When an H atom (of a hydroxyl; nearest O at 0.993 and 1.75 Å; its O has Ga at 1.88 Å (which has 4 O), In at 2.15 Å (5 O)) at an O vacancy holding two H (charge +2; as one H on metal and a hydroxyl; the missing O was bonded to 2 In and 2 Zn; nearest metals Zn at 1.9 Å, Zn at 2.0 Å, In at 2.3 Å, In at 2.7 Å and Ga at 3.5 Å) in amorphous InGaZnO4 with a low mass density of 5.24 g cm⁻³ is calculated with LAK on r²SCAN geometries (remark: such values missed their lab check, which had only other elements; a learned potential made the glass), the NQCC C_Q for ²H is 0.209 MHz and the electric-field-gradient (EFG) asymmetry η is 0.14.

We ran LAK on r²SCAN geometries on an H atom (neighbours In at 1.84 Å (which has 5 O), In at 2.23 Å (5 O); nearest O at 2.63 and 2.82 Å) at an O vacancy holding one H (charge -1; as H on metal; the missing O was bonded to 2 In and 2 Zn; nearest metals In at 2.2 Å, In at 2.2 Å, Zn at 2.5 Å, Zn at 2.9 Å and Zn at 3.0 Å) in amorphous In-Ga-Zn oxide (In:Ga:Zn = 2:1:2) (remark: such values missed their lab check, which had only other elements; a learned potential made the glass; it may ionize in a larger cell; metals trap two of the electrons, and in HSE06 such forms are almost never as stable as charge +1; includes a lasting rearrangement of the glass) and found that its NQCC C_Q for ²H is 0.035 MHz and its electric-field-gradient (EFG) asymmetry η is 0.73.

When an H atom (neighbours Zn at 1.67 Å (which has 3 O), Ga at 1.86 Å (5 O); nearest O at 2.45 and 2.55 Å) at interstitial H (charge -1; as H on metal; nearest metals Zn at 1.7 Å, Ga at 1.9 Å, Ga at 2.5 Å, Ga at 2.8 Å and Zn at 3.1 Å) in non-crystalline In–Ga–Zn oxide with [In]:[Ga]:[Zn] = 1:2:1 is calculated with r2SCAN (remark: such values missed their lab check, which had only other elements; a learned potential made the glass; usually not the lowest form at this charge; includes a lasting rearrangement of the glass), the NQCC C_Q for ²H is 0.051 MHz and the electric-field-gradient (EFG) asymmetry η is 0.31.

We ran r2SCAN on an H atom (neighbours Zn at 1.65 Å (which has 3 O), In at 1.82 Å (5 O); nearest O at 2.60 and 2.73 Å) at an O vacancy holding one H (charge -1; as H on metal; the missing O was bonded to 1 In, 1 Ga and 2 Zn; nearest metals In at 1.8 Å, Zn at 2.0 Å, Zn at 2.3 Å, Ga at 2.7 Å and Ga at 3.5 Å) in non-crystalline In–Ga–Zn oxide with [In]:[Ga]:[Zn] = 2:1:1 (remark: such values missed their lab check, which had only other elements; a learned potential made the glass; it may ionize in a larger cell; metals trap two of the electrons, and in HSE06 such forms are almost never as stable as charge +1) and found that its NQCC C_Q for ²H is 0.093 MHz and its electric-field-gradient (EFG) asymmetry η is 0.01.